DFT results

Ta4Co5Sb5 (space group I-4), neutral Co vacancy (8-fold site), 28-atom cell by hybrid DFT (HSE06) → computed largest energy gap near the Fermi level 1.021 eV, computed highest occupied to lowest unoccupied eigenvalue gap 0.000 eV